Calculated properties

At the PBE+D3(BJ) level, a sheet of HfS3 (P21/m) (2 layers) shows an ionization energy of 5.87 eV.
According to PBE+D3(BJ), the P_Se defect (site 4 of 7) in Sn4SSe7 (Pm) (1 in 14) has a substitution energy of 1.64 eV.
According to DFT (PBE), the InGaNAs (11-20) surface (P3m1) (3.8 Å film) has an average nearest-neighbor distance of 2.051 angstrom, a film thickness measured between the outermost atomic centers of 2.983 angstrom and a closest atom–atom distance of 1.848 angstrom.
At the DFT (PBEsol) level, titanium nitride (Ti3N2) (R-3c) shows a computed band-gap energy of 0.00 eV.
At the DFT (PBEsol) level, BAl3N4 (Pm) shows a volume of 9.3 A^3/atom.
At the MACE-MPA-0 (machine-learned potential) level, GaAl3N3P (P3m1) shows a min. optical phonon freq. at Γ (imag. as negative) of 89.24 cm^-1.
At the PBE+D3(BJ) level, AgSbS3 (C2/m) (remark: doubtful: it relaxed to a cell whose proportions differ from the given one's by over 8%) shows a hole effective mass (harmonic mean over directions) of 0.716 m_e.
At the DFT (PBEsol) level, Ti2CN (P-1) shows a density of states N(E) averaged over approximately E_F ± 0.4 eV of 0.310 states/eV per atom.
According to DFT (PBEsol), cubic cesium hexabromostannate(IV) has an a of 10.81 angstrom. In the lab, it shows a = 10.8 Å.
According to DFT (PBEsol), LaGe2NbO8 (I-4m2) (remark: doubtful) has a hole effective mass (harmonic mean over directions) of 0.835 m_e.
At the r2SCAN+rVV10 level, the V_Zr[0] defect in intermetallic ZnZr2 (I4/mmm) (27-atom cell, Zn-rich) (remark: doubtful: it includes the strain energy of another functional's geometry) shows a ΔE_f of 1.43 eV.
According to AM05, Ti4PdPt3Sn3Si (R3m) (remark: doubtful: it includes the strain energy of another functional's geometry) has a formation energy of -0.74 eV atom⁻¹.
According to r2SCAN meta-GGA, the V_Te[0] defect in wurtzite mercury(II) telluride (P6_3mc) (36-atom cell) has a mean radial displacement of the defect's first coordination shell (positive outward) of -0.443 angstrom and a maximum host-atom displacement of 0.878 angstrom.
At the DFT (PBEsol) level, marcasite-type chromium diantimonide shows a density of states N(E) averaged over approximately E_F ± 0.2 eV of 0.557 states/eV per atom, a spin polarisation near the Fermi level of -92.50 % and a largest single-site spin moment (m_max) of 2.009 μB. Measurements on it find an ordered moment of 1.94 μB (marcasite/loellingite type, for Cr, 4 K, neutron diffraction).
According to SevenNet-l3i5 (machine-learned potential), ZnHfO3 (R3c) has an elastic stiffness c44 of 70.03 GPa, a VRH Poisson's ratio of 0.288, a longitudinal wave velocity of the polycrystalline aggregate of 5.460 km/s, a speed of sound (shear waves, polycrystal) of 2.981 km/s and a Debye temperature from elastic wave velocities of 433.7 K.
According to r2SCAN meta-GGA, the MoAlB MAB phase (001) surface (4.6 Å film) (remark: doubtful: it includes the strain energy of another functional's geometry) has a surface energy σ of 2.92 J m⁻².
According to PET-OMat-S (machine-learned potential), Al5PSb2As2 (Cm) has a formation energy of -0.34 eV atom⁻¹.
At the PBE+D3(BJ) level, the V_Te[0] defect (site 1 of 4) in indium gallium telluride (InGa3Te4) (P3m1) (32-atom cell, from the pure elements) shows a ΔE_f of 1.74 eV.
At the DFT (PBE) level, SnSi5 (I-4m2) (remark: doubtful: the gap is so narrow that the bands may be inverted) shows a CBM effective mass of 0.29 m_e.
According to DFT-LDA, Sc4SbAs3Se8Te4 (R3m) has a CBM effective mass of 0.62 m_e.
According to PET-OMAD-S+D3(BJ) (machine-learned potential), the H_i[0] defect in rhombohedral diantimony triselenide (35-atom cell, Se-rich) has a ΔE_f of 0.62 eV.
According to PBE+D3(BJ), the (010) surface of gallium aluminum nitride (Ga2AlN3) (Imm2) (4.7 Å film) (remark: doubtful: it includes the strain energy of another functional's geometry) has a surface energy σ of 2.35 J m⁻².
According to DFT-LDA, the germanium(IV) oxide (001) surface (P4_32_12) (9.1 Å film) has a computed minimum vertical band gap of 1.803 eV. Measurements on bulk GeO2 (rutile, P42/mnm) find a band gap of 4.6 eV.
At the MACE-MPA-0 (machine-learned potential) level, the (001) surface of naquite (iron monosilicide) (4.4 Å film) shows a surface energy σ of 2.07 J m⁻².
At the DFT-LDA level, intermetallic CaMg9Co2 (P6/mmm) shows a density of states N(E) averaged over approximately E_F ± 0.4 eV of 0.696 states/eV per atom.
According to r2SCAN meta-GGA, HfSnGeSiO8 (P-1) (remark: doubtful: it includes the strain energy of another functional's geometry) has a mixing energy relative to Sn2GeSiO8 and Hf2GeSiO8 in the C2/m structure of 8.638 meV atom⁻¹.
According to PBE+D3(BJ), calcium magnesium chloride (CaMg3Cl8) (C2/m) has a bulk modulus B of 20 GPa.
According to DFT (PBE), the monoclinic zirconium(IV) oxide (001) surface (5.2 Å film) has an ionization energy of 7.05 eV.
At the TPSS level, the (110) surface of NbP (I41md) (4.7 Å film) shows an E_vac − E_F of 4.57 eV.
At the DFT (PBEsol) level, the wurtzite indium monoarsenide (10-10) surface (P6_3mc) (14.9 Å film) shows an average nearest-neighbor distance of 2.613 angstrom, a film thickness measured between the outermost atomic centers of 13.00 angstrom and a closest atom–atom distance of 2.552 angstrom.
At the DFT (PBE) level, In2Ga2AlSbAs4 (Cm) shows a volume of 27.1 A^3/atom.
According to WC, a neutral Al vacancy (site 6 of 6) in Ti2TaNbAl12 (Pmmm) (32-atom cell, from the pure elements) (remark: doubtful: it includes the strain energy of another functional's geometry) has a ΔE_f of 2.79 eV.